DFT results

## YGa2 (P6/mmm, #191), -3% uniaxial strain along [0001]
LAK results
density of states within about 0.2 eV of the Fermi energy: 0.423 states/eV per atom
Fermi velocity averaged over the Fermi surface: 6.490 10⁵ m/s
σ (uniaxial, tension positive): -3.644 GPa

## Cu3PSb (P-6m2)
PBE+D3 results
density of states within about 0.2 eV of the Fermi energy: 0.689 states/eV per atom

## InSbS3 (C2/m, #12), on the lattice of BiSbS3
PBE+D3(BJ) results
remark: doubtful
density of states within about 0.2 eV of the Fermi energy: 0.070 states/eV per atom

## MnRu3 (P4/mmm)
rSCAN results
remark: doubtful
density of states within about 0.2 eV of the Fermi energy: 1.228 states/eV per atom
Fermi velocity averaged over the Fermi surface: 4.528 10⁵ m/s

## Nb2Ti3N5 (I4/mmm, #139)
rSCAN results
density of states within about 0.2 eV of the Fermi energy: 0.439 states/eV per atom

## Ti3HfCP3 (R3m, #160)
r2SCAN meta-GGA results
density of states within about 0.2 eV of the Fermi energy: 0.466 states/eV per atom

## ZrNiGe2Si2 (C2, #5)
DFT-LDA results
density of states within about 0.2 eV of the Fermi energy: 0.505 states/eV per atom

## AuIn2Sn2Sb (R3m, #160), +2.4% biaxial strain in the (0001) plane, other dimensions held
r2SCAN meta-GGA results
density of states within about 0.2 eV of the Fermi energy: 0.403 states/eV per atom
average in-plane normal stress (+ tensile, − compressive): 1.786 GPa

## Co2AgAl3 (Cm, #8), at 3 GPa
WC results
density of states within about 0.2 eV of the Fermi energy: 0.540 states/eV per atom

## nickel monoaluminide (P-6m2, #187), on the lattice of NiPt
DFT (PBE) results
density of states within about 0.2 eV of the Fermi energy: 0.543 states/eV per atom
Fermi velocity averaged over the Fermi surface: 4.589 10⁵ m/s
largest atomic spin magnetic moment: 0.000 μB

## indium (I-43d, #220)
r2SCAN meta-GGA results
density of states within about 0.2 eV of the Fermi energy: 0.478 states/eV per atom

## WMo2 (I4/mmm)
DFT (PBE) results
density of states within about 0.2 eV of the Fermi energy: 0.571 states/eV per atom
Fermi velocity averaged over the Fermi surface: 7.047 10⁵ m/s